DFT results

BEEF-vdW on rev-vdW-DF2 geometries run on clean Al(111), ordered monolayer of the thiol C11H25NS (R-SH → RS* + ½ H2, R = 11-aminoundecyl), coverage 4.84 molecules nm⁻², 1 per surface cell (remark: not checked against measurements) finished: surface work function prior to functionalisation = 4.32 eV